Computed values

cubic La2C3 in I-43d, No. 220, -1.5% uniaxial strain along [111]
functional: LAK
remark: doubtful: the cells may differ in a second way, such as a distortion that only some of them made, so their differences needn't come from the stated change
near-Fermi-level density of states (DOS, window half-width ≈ 0.4 eV): 0.528 states/eV per atom

rhombohedral Ru3WO8 in R-3, No. 148, +1.6% biaxial strain in the (0001) plane
functional: DFT (PBE)
near-Fermi-level density of states (DOS, window half-width ≈ 0.4 eV): 0.652 states/eV per atom

Zr6NbN7 in R-3m
functional: DFT (PBEsol)
near-Fermi-level density of states (DOS, window half-width ≈ 0.4 eV): 0.335 states/eV per atom

LuMn4Al8 in I4/mmm
functional: AM05
near-Fermi-level density of states (DOS, window half-width ≈ 0.4 eV): 0.667 states/eV per atom